Simulation summary

crystal; case; theory; remark; activation energy [eV]; reverse barrier from the adsorbed products [eV]; overall activation energy (maximum energy increase from any state to any later state, including desorption) [eV]
a-SiO2 (4.1 OH/nm²); "reaction O-H* + O-In(OH)2* → (O)2In(OH)* + H2O (condensation; following O-H* + InMe3 → O-InMe2* + CH4 and then O-InMe2* + H2O → O-InMe(OH)* + CH4 and then O-InMe(OH)* + H2O → O-In(OH)2* + CH4; the grafted In is bonded to one O and one OH of the surface), in-plane supercell area of 1.45 nm²"; r²SCAN+rVV10; "not checked against measurements; one patch of a glass that a learned potential made"; 0.18; 0.13; 1.00